Computed values

formula; space group; case; theory; remark; electronic density of states near the Fermi level (within about 0.4 eV) [states/eV per atom]
BaHfP₂; No. 12; -; LDA; -; 0.223
GaAlBNAs₂; No. 8; -; HSE12; -; 0.024
Mg₃Y₆Al₂In; No. 71; -; r2SCAN; -; 0.574
Ti₈Fe₂ZnCd; No. 139; +0.75% axial strain in the [001] direction; optB88-vdW; -; 0.813
ScPdSi; P-6m2; -; LDA; -; 0.426
Ca2CuPt3; R-3m; -; optB88-vdW; -; 0.483
In₄Au₄BiSb₃; No. 215; -; HSE03; doubtful; 0.504
MgLaPdSi₂; No. 22; -; HISS; -; 0.206